Compound, Method, Mass density [g cm⁻³], Energy relative to competing phases [meV atom⁻¹], Atomization energy per atom [eV atom⁻¹], Density of states at the Fermi energy [per eV per atom]
α-CoSn3, r2SCAN, 8.16, 91, 3.54, 0.33